- Ni2HfTiO6 in R3: DFT-r2SCAN volume 10.6 Å³/atom
- In2GaAs3 in P3m1, (11-20) surface, 4.2 Å film: DFT (LDA) ionization energy 5.24 eV
- Mg2ZnO3 in Immm, (010) facet, 4.3 Å thick film: PBEsol+D3(BJ) ionization energy 4.98 eV
- Ru, (10-10)-oriented film, ~9 Å thick, outermost Ru replaced by Co: DFT-PBE work function 4.80 eV
- orthorhombic SnSe in Pnma, neutral vacancy on the Se sublattice (VSe), Se-rich limit, 32-atom supercell: MACE-MPA-0 (machine-learned potential) (remark: doubtful: it includes the strain energy of another functional's geometry) defect formation energy 2.13 eV
- CdZnNbVO7 in P1, Bi substituting for Cd (Bi_{Cd}), 1 of 4 replaced: DFT-r2SCAN net spin moment of the cell 1 μB, largest spin moment on one atom 0.390 μB
- hR6-CaSi2, neutral Si interstitial (Si_{i}), Si-rich limit, 24-atom supercell: DFT-PBE defect formation energy 2.13 eV
- VNi3Te8 in C2/m, two-dimensional (2D) nanosheet, number of layers: 1: r2SCAN+rVV10 density of states within about 0.2 eV of the Fermi level 0.398 states/eV per atom, spin polarisation near the Fermi level 36.50 %, largest spin moment on one atom 1.802 μB
- Hf3CN2 in C2/m, neutral C vacancy, 30-atom cell: DFT-r2SCAN mean outward shift of the defect site's first shell of neighbours 0.068 Å, largest shift of a host atom 0.084 Å
- GaAl2PAs2 in P3m1, (11-20) facet, 4.0 Å thick film: PBE+D3(BJ) (remark: doubtful: it includes the strain energy of another functional's geometry) surface energy 0.80 J/m2
- Ag3AuS2 in R32: HSE06@PBE calculated smallest direct gap 2.476 eV
- Fe2Co3 in C2/m: DFT-PBEsol shortest distance between two atoms 2.449 Å